{"formula": "CdNa3", "sg": "Fm-3m", "xc": "DFT-PBEsol", "computed band gap [eV]": 0.00}
{"formula": "Mo3WS8", "sg": "Pmm2", "case": "+2% biaxial strain in the (010) plane, other dimensions held", "xc": "GFN1-xTB (tight binding)", "remark": "doubtful: it relaxed to a cell whose proportions differ from the given one's by over 8%", "computed band gap [eV]": 0.71}